GGA-PBEsol gives beryllium-doped HfO2 in the polar Pca2_1 phase, Be on 3.12% of cation sites with compensating V_O on 1.56% of O sites ((111) film, biaxial strain ε = 0%, one quasi-random cation arrangement in a Hf31BeO63 cell) (remark: not checked against measurements) a cell length a of 5.236 Å, a b-axis lattice parameter of 5.030 Å and a c lattice parameter of 5.023 Å.
LAK on r2SCAN geometries predicts that an O atom (bonded to 3 In and 1 Ga; to 2 In and 1 Ga without the defect; 3.19 Å from the defect) at an O vacancy holding one H (charge +1; as H on metal; the missing O was bonded to 1 In, 1 Ga and 1 Zn; nearest metals Zn at 1.8 Å, In at 2.0 Å, Ga at 2.8 Å, Zn at 3.0 Å and Zn at 3.3 Å) in low-density amorphous InGaZnO4 (5.24 g/cm³) (remark: such values missed their lab check; a learned potential made the glass; the structure isn't a minimum in HSE06) has a ¹⁷O QCC (C_Q) of 2.36 MHz.
HSE gives a vacancy of Al next to interstitial H in α-Al2O3 [R-3c] (charge 0, spin 1, about C1 symmetry, nucleus: O with 4 Al at 1.86 to 2.05 Å, 4.7 Å from the atom with the most spin) (remark: the ground state is unsure) a p contribution to the site's PAW-sphere spin magnetisation of 0.123 electrons.
r2SCAN+rVV10 gives an isolated slab with 6 metal-atom layers built from bulk ferroelectric Pca21 ZrO2 in the (001) orientation (c as the polar axis, O exchanged for F on the negative surface and F⁻ adsorbed on the positive surface, 1 of each per 1×2 cell of area 53 Å²) (remark: not checked against measurements) a layer-averaged cation Bader charge (cation layer 1, numbered from the positive face of the polarisation) of 2.62 e, a layer-averaged cation Bader charge (cation layer 2, numbered from the positive face of the polarisation) of 2.67 e, a layer-averaged cation Bader charge (cation layer 3, numbered from the positive face of the polarisation) of 2.67 e, a layer-averaged cation Bader charge (cation layer 4, numbered from the positive face of the polarisation) of 2.68 e, a layer-averaged cation Bader charge (cation layer 5, numbered from the positive face of the polarisation) of 2.68 e and a layer-averaged cation Bader charge (cation layer 6, numbered from the positive face of the polarisation) of 2.61 e.
LAK on r2SCAN geometries gives 3C-SiC (F-43m) containing 3.0×10²¹ cm⁻³ of substitutional Sb_Si (6.25% of the Si sublattice) (periodically repeated neutral dopants, lattice constants fixed at the undoped r2SCAN values, no SOC) (remark: the same calculation in HSE06 missed its lab check) a theoretical Eg(charged) − Eg(neutral) for the undoped host with as many extra electrons in jellium of -0.103 eV, an optical effective mass of the undoped host with the same number of electrons added in a jellium background of 0.414 mₑ and an unscreened Drude plasma energy with the dopants replaced by jellium at the same free-electron density of 3.17 eV.
r2SCAN+rVV10 gives wurtzite Al0.67Sc0.33N with Zn on 2.08% of the cation sites and Ti on 2.08% of the cation sites (stress-free, one quasi-random Al30Sc16TiZnN48 cell) a Bader charge of Al (average) of 2.49 e, a Bader charge of Sc (average) of 1.88 e, a Bader charge of Zn (average) of 1.07 e, a Bader charge of Ti (average) of 2.05 e and a Bader charge of N (average) of -2.25 e.
GGA-PBEsol gives the band of the bend of OH bonded to Si (the higher in wavenumber of 2 such; one mode per cell) at the reacting site before the step O-SiH2I* + H2O → O-SiH2(OH)* + HI (earlier: SiH2I2 binds at O-H and loses I as HI) on OH-terminated α-cristobalite SiO2(101) with 4.9 single Si-OH groups per nm² (1.6 nm² surface cell) (remark: such values missed their lab check in r2SCAN+rVV10) a harm. freq. of 901 1/cm.
harmonic transition-state theory on r2SCAN+rVV10//rev-vdW-DF2 predicts that the reaction Ru(C2H5)Cp(CO)2* + O* → Ru(C2H4)Cp(CO)2* + OH* on Ru(10-15) precovered with 5.9 O per nm² (supercell area of 1.69 nm²) (remark: the same calculation in rev-vdW-DF2 missed its lab check on clean surfaces' barriers; the layer rearranges into a higher form than its reference, and a lower one may exist; the search may have missed a lower arrangement of the layer; may be too fast, as any rise to the separated fragments isn't counted) has a log₁₀(k1/s⁻¹), forward step, per site with θ = 1 for each adsorbed reactant, T = 200 °C of -7.1, a log₁₀(k1/s⁻¹), forward step, per site with θ = 1 for each adsorbed reactant, T = 300 °C of -3.6 and a log₁₀(k1/s⁻¹), forward step, per site with θ = 1 for each adsorbed reactant, T = 400 °C of -1.0.
B3LYP-D4/C-PCM with no outer waters predicts that MoF7⁻ (aq) (capped octahedral, singlet) has a shortest Mo–F bond length of 1.881 Å and a maximum bond length r_max(Mo–F) of 1.912 Å.
PBE0-D3(BJ) gives the gas-phase reaction Al(hfac)Cl2 → Al(hfac)Cl + Cl (hfac: hexafluoroacetylacetonate) (remark: not checked against measurements) an enthalpy of reaction at 298 K of 432.0 kJ mol⁻¹ and a ΔS_rxn (298 K, 1 bar) of 132 J/(mol K).
r2SCAN+rVV10 gives the reaction Si-CH3 + HF → Si-F + CH4 of one molecule with one Si-CH3 bond in Si36N22C28H54 model of a-SiCN:H at 39 at% H (scissile bond of 1.86 Å chosen to give a low-energy transition structure, attacked Si center bearing 2 N and 2 C, departing C bearing 3 H and 1 Si, angled 110°, 111° and 112° from that bond) (remark: this method missed its lab check on reaction energies; the glass is a bond-switching model) an energy of reaction (referenced to the free gas and pristine glass, with the byproduct desorbed to the gas phase, negative when favorable) of -1.56 eV.
r2SCAN+rVV10 predicts that H-passivated Si(111) slab, one H per top Si atom, with 3.5 H per square nanometre adsorbed on it (1.15 nm² supercell) (remark: a rebuilt layer, which a real surface needn't reach; this method missed its lab check on level shifts) has an E_HOMO of the slab (vs. vacuum level) of -5.07 eV and a CBM of the slab vs. vacuum of -3.72 eV.
PBE0-D3(BJ)/SMD//B3LYP-D4 gives the aqueous cleavage of the Si-Si bond of Si(SiH3)3-SiH3 (a cluster model of silicon) by F⁻ (3 further explicit waters, etchant at 1 mol/L, direct path with no adduct) (remark: this method missed its lab check; the change with temperature is unreliable) a base-10 logarithm of the per-bond Eyring rate in s⁻¹ at 80 °C and an etchant concentration of 1 mol L⁻¹ of -8.9.
PBE0-D3(BJ) gives the gas-phase reaction CH3CH(OH)CH2NCH2 → CH3CHOH + CH2NCH2 (remark: not checked against measurements) an enthalpy of reaction at 298 K of 294.2 kJ mol⁻¹ and a ΔS_rxn (298 K, 1 bar) of 192 J/(mol K).
RPBE on rescaled r2SCAN geometries gives a freestanding 2.28-nm-thick (110)-oriented thin film of Cu [Fm-3m, cubic] (at 300 K, for charge transport in the [1-10] direction in a slab of 18 atomic planes) (remark: not checked against measurements) a width-normalized ballistic conductance at ΔEF = -0.2 eV of 33.5 G₀/nm, a width-normalized ballistic conductance at ΔEF = -0.1 eV of 33.6 G₀/nm, a width-normalized ballistic conductance at ΔEF = +0.1 eV of 33.4 G₀/nm and a width-normalized ballistic conductance at ΔEF = +0.2 eV of 33.4 G₀/nm.
r2SCAN+rVV10 predicts that the reaction Ga(HCOO)2* + F* → Ga vacancy + GaF(HCOO)2(g) at a top Ga atom (originally bonded to 5 F) on fivefold-coordinated site on GaF3(01-12) (2.01 nm² supercell) (remark: not checked against measurements; a state may be metastable) has an energy change on desorption of the etch product of 5.67 eV.
ωB97X-D3(BJ) predicts that gaseous PtBr3⁻ (singlet, anion of: platinum tribromide) has a harmonic wave number ν̃ of vibration 1 of 6 in order of increasing energy of 63 1/cm, a harmonic wave number ν̃ of vibration 2 of 6 in order of increasing energy of 83 1/cm, a harmonic wave number ν̃ of vibration 3 of 6 in order of increasing energy of 83 1/cm, a harmonic wave number ν̃ of vibration 4 of 6 in order of increasing energy of 221 1/cm, a harmonic wave number ν̃ of vibration 5 of 6 in order of increasing energy of 254 1/cm and a harmonic wave number ν̃ of vibration 6 of 6 in order of increasing energy of 278 1/cm.
HSE predicts that Pd on Si's site in 4H-SiC [P63mc] (on the hexagonal site of Si, net spin 1 μB at charge +1 and 2 μB at charge 0) (remark: such values missed their lab check) has a FWHM at 0 K of the luminescence from electron capture by a centre of charge +1 of 0.34 eV and an emission linewidth at 0 K for hole capture by the 0 charge state of 0.33 eV.
transition-state theory on ωB97M-V//r2SCAN+rVV10 predicts that the reaction [C2H3O2]* + Hf(NMe2)4 → NMe2* + [C2H3O2]Hf(NMe2)3 (Hf(NMe2)4 = tetrakis(dimethylamido)hafnium) at a full inhibitor layer of acetic acid (bound by AcOH + NH2* → C2H3O2* + NH3; 4.3 per nm²), less one molecule per cell, on amorphous Si3N4 with 4.3 NH2 and 4.3 NH per nm² (1.16 nm² cell, gas at 10 Pa) (remark: not checked against measurements; from a constrained structure, not a true saddle; its edge-sharing tetrahedra may be unusually reactive; one patch of a glass that a learned potential made; the slab has a lower form; with estimated vibrations) has a log10 of the first-order rate constant for reaction of the adsorbed species, in s⁻¹, at 250 °C of 0.7.
LAK gives interstitial F in an Mo(110)-electroded amorphous SiO2 stack with an areal O excess of 1.8 nm⁻² (site 5.7 Å from the electrode's outer plane (interface 1, in a-SiO2), 8.9×10¹³ /cm²) (remark: one site in one model) a Bader charge transfer from defect to electrode, in electrons gained by the electrode of -0.53 and a net atomic charge of F from Bader analysis of -0.87 e.
ωB97M-V//ωB97X-D3(BJ) predicts that the gas-phase ion-pair formation e⁻ + BCl2(NHMe) → BCl2⁻ + NHMe⁺ (rearranged) + e⁻ (remark: not checked against measurements) has a thermochemical onset at 0 K of 10.19 eV.
r2SCAN+rVV10 predicts that a Ga atom (bonded to O and 2 C) of gaseous isopropoxodimethylgallium (GaMe2(OiPr)) (single molecule in vacuum) has a d(Ga–O) of 1.79 Å, a shortest Ga–C bond of 1.94 Å and a longest Ga–C bond length of 1.95 Å.
scalar-relativistic r2SCAN predicts that the F–Zr pair (neutral atoms, isolated) (μ < 0 if Zr is δ−, lowest-energy electronic solution found) has an electric dipole moment μ(r = 1.6 Å) of 1.38 D.
ωB97M-V/SMD//B3LYP-D4 gives the aqueous oxidation of the Si-H bond of Si-H at a corner of a ten-atom cage cut from silicon and capped with H, as on a (111) face (a cluster model of silicon) by H2O2 (3 additional explicit water molecules, 1 M etchant, stepwise oxidation) (remark: this method missed its lab check; in ωB97M-V/SMD it lies below a neighboring minimum, so is no barrier from that side) a first transition-state Gibbs energy referenced to infinitely separated reactants (silicon–oxygen bond formation and 2 hydrogen transfers, 25 °C) of 105.2 kJ mol⁻¹.